Calculated properties

HSE06 run on BN (F-43m), interstitial W, neutral (remark: from a small supercell, whose images affect the defect strongly) finished: dNN(W–N) = 2.04 Å, radial force constant of the shortest W–N pair = 22.6 eV/Å², 2nd to 3rd shortest W–N interatomic distance = 2.04 Å, W–N stretching force constant for the 2nd to 3rd nearest N atoms = 20.5 eV/Å², W–N distance (4th to 6th nearest N atoms) = 2.06 Å, W–N stretching force constant for the 4th to 6th nearest N atoms = 20.7 eV/Å²